DFT results

ordered Ba₀.₅Sr₀.₅Bi₂O₆ [C2/m], -0.8% equibiaxial strain in (001) | DFT-r2SCAN | volume: 16.7 Å³ per atom